Calculated properties

When a Si dangling bond (backed by three N) with As in place of the Si near the interface of Si3N4 on the polar faces of Al0.25Ga0.75N (5.1 Å into the amorphous Si3N4 from interface 2, the N face, (000-1), of Al0.25Ga0.75N against Si3N4) is calculated with TASK (remark: one site in one model; shallow levels aren't counted), the stable charge state at the VBM of Al0.25Ga0.75N is 0.00 e and the stable charge state for the Fermi level at the Al0.25Ga0.75N conduction band minimum is -2 e. When N on O's site near the interface of Al2O3 on Al0.25Ga0.75N(0001) (2.9 Å into the amorphous Al2O3 from interface 2, the N face, (000-1), of Al0.25Ga0.75N against Al2O3, at a site bonded to 3 Al) is calculated with HSE06 (remark: one site in one model; shallow levels aren't counted; includes a wider rearrangement of the stack; a more oxidized form may be more stable; its depth differs with its charge), the stable charge state at the VBM of Al0.25Ga0.75N is 3 e and the stable charge state for the Fermi level at the Al0.25Ga0.75N conduction band minimum is -1 e.